Calculated properties

Compound & Space group & Case & Theory & ΔE_ads (CH3, anion site) [eV] \\
\hline
monoclinic Sr4Cu2O7 & P21/c, #14 & (100)-oriented surface, on: anion & DFT-r2SCAN & -0.02 \\
CuV2O6 & P-1 & (101) surface, on: anion & r²SCAN+U & 0.49 \\
triclinic Sc7V9O24 & P1, #1 & (11-3)-oriented surface, on: anion & r²SCAN+U & 1.01 \\